First-principles data

RbKCl₂ (space group P4/mmm, tetragonal) (under uniaxial strain of -2.4% in the [001] direction, other dimensions fixed) was studied in PBE, where its static dielectric constant equals 9.
Within PBEsol, FeCoNi (space group Imm2) (on the lattice of FeCoPt) is found to have a theoretical band gap Eg of 0.0 eV.